Ca4Au5In in P4/mmm, neutral In vacancy, 40-atom cell; optPBE-vdW; D(E) averaged from about 0.4 eV below to about 0.4 eV above E_F: 0.537 states/eV per atom
PdAg5Sn2 in P3m1, neutral palladium monovacancy (V_Pd), 32 atoms/cell; PBEsol; D(E) averaged from about 0.4 eV below to about 0.4 eV above E_F: 0.342 states/eV per atom
Sc4TeSe in P21/m; r2SCAN; D(E) averaged from about 0.4 eV below to about 0.4 eV above E_F: 0.954 states/eV per atom
beta-Ti3Au in Pm-3n, substitutional molybdenum on the gold site (Mo_Au), 1 of 8 replaced; HSE06; D(E) averaged from about 0.4 eV below to about 0.4 eV above E_F: 0.789 states/eV per atom